Computed values

Compound & System & Theory & Remark & Result \\
\hline
interstitial H near the interface of pseudomorphic Ge on Si(001) & 6.8 Å into the Si from interface 1, bonded to 2 Si at charge +1, bonded to 1 Si at charge -1 & hybrid DFT (HSE06) & one site in one model; one charge is only metastable; this method missed its lab check & vertical level above valence band of Ge (charge 0 to +1) -0.08 eV; relaxation energy after the vertical transition (charge 0 to +1) 0.05 eV; mass-weighted displacement ΔQ between the charge states (+1/0) 0.8 amu^½ Å \\
oxygen vacancy (V_O) in the vicinity of the GeO2/Ge(001) interface & 0.4 Å from interface 1 in a-GeO2, coordinated by 2 Ge & hybrid DFT (HSE06) & one site in one model; a metastable level; this method missed its lab check; includes rebonding & vertical level above valence band of Ge (charge -1 to -2) 0.86 eV; relaxation energy after the vertical transition (charge -1 to -2) 0.30 eV; vertical level above valence band of Ge (charge -2 to -1) 0.16 eV; relaxation energy after the vertical transition (charge -2 to -1) 0.40 eV; mass-weighted displacement ΔQ between the charge states (-1/-2) 10.3 amu^½ Å \\
interstitial H near the interface of HfO2 on Ge(001) & 2.3 Å into the Ge from interface 2, the lower (001) face of Ge against HfO2, bonded to 2 Ge at charge +1, bonded to 1 Ge at charge -1 & hybrid DFT (HSE06) & one site in one model; a metastable level; this method missed its lab check & vertical level above valence band of Ge (charge +1 to 0) 0.59 eV; relaxation energy after the vertical transition (charge +1 to 0) 0.17 eV; vertical level above valence band of Ge (charge 0 to +1) 0.25 eV; relaxation energy after the vertical transition (charge 0 to +1) 0.18 eV; mass-weighted displacement ΔQ between the charge states (+1/0) 3.4 amu^½ Å \\